First-principles data

| formula | space group | method | result |
|---|---|---|---|
| Ga2 S4 Sr1 | Cccm, orthorhombic | r²SCAN | mean net atomic charge of Sr from Bader analysis 1.60 e; mean net atomic charge of Ga from Bader analysis 1.32 e; mean net atomic charge of S from Bader analysis -1.06 e |
| Y2NBr2Cl | C2/m | r2SCAN+rVV10 | conduction-band effective mass along b 0.83 mₑ; me* (16° from [100]) 1.3 mₑ; me* (16° from c*) 3.0 mₑ |
| Ru6 Si5 Zn1 | Immm, orthorhombic | r²SCAN | R at λ = 450 nm 42 %; R at λ = 550 nm 38 %; R at λ = 633 nm 32 %; R at λ = 650 nm 30 % |
| As3 Ca2 Ni4 Sb1 | P-4m2, tetragonal | r²SCAN | stiffness matrix element C11 141 GPa; stiffness matrix element C12 78.0 GPa; stiffness matrix element C13 86.7 GPa; stiffness matrix element C33 160 GPa; stiffness matrix element C44 37.5 GPa; stiffness matrix element C66 36.2 GPa |
| MgIr2Ga3 | Cmmm | r²SCAN | volume-normalized absorption cross section of a small nanosphere in water (400–700 nm) 31 μm²/μm³; volume-normalized absorption cross section of a small nanosphere in water (700–1350 nm) 9.0 μm²/μm³ |
| Br3 Fe1 Rb1 | P-1, triclinic | r2SCAN+U+rVV10 shifted to the HSE06 gap | long-wavelength limit of the optical refractive index n∞ 1.78; clamped-ion dielectric permittivity ε(∞) 3.18; index of refraction n for 589 nm light 1.82; long-wavelength birefringence 0.048; refractive-index anisotropy at 589 nm 0.056; Abbe no. 28 |
| C2 Mo2 Ti1 | C2/c, monoclinic | r²SCAN | DOS at the Fermi level 0.42 per eV per atom |
| Ag3 Al1 Ba2 In4 | P-4m2, tetragonal | r²SCAN | first-neighbor distance r(Ag–In) 2.82 Å; first-neighbor distance r(In–Al) 2.82 Å; first-neighbor distance r(Ba–Ag) 3.63 Å |
| As6 Mg4 Rh7 | Im-3m, cubic | r²SCAN | bulk modulus 149 GPa |
| Hf1 Mn1 O6 Sn1 | P42nm, tetragonal | r2SCAN+U | 5p-projected electron count per Sn site in the occupied bands 0.8; occupied Sn 5p band centre relative to the VBM -4.32 eV; 2p-projected electron count per O site in the occupied bands 5.0; occupied O 2p band centre relative to the VBM -2.70 eV |
| In2 Pd8 Sn1 | Immm, orthorhombic | r²SCAN | 5s-projected electron count per Sn site in the occupied bands 1.3; DOS-weighted average of E − EF over occupied Sn 5s states -8.06 eV; 5p-projected electron count per Sn site in the occupied bands 2.4; DOS-weighted average of E − EF over occupied Sn 5p states -4.14 eV |
| Ti1 Zn2 | Fd-3m, cubic | r²SCAN | CIELAB lightness L* 79; colour parameter a* 1; yellowness (b*) 7; colour coordinate C* (CIELAB) 7 |